Calculated properties

We ran r²SCAN on the B-doped (112̄1)[11̄00] symmetric tilt GB in hcp Ru (Ru substitutional site, 0.5 Å off the boundary plane, 1 solute/0.84 nm²) (remark: this method missed its lab check) and found that its E_seg vs. interstitial solute in bulk Ru (E_seg < 0: segregation favored) is -0.07 eV.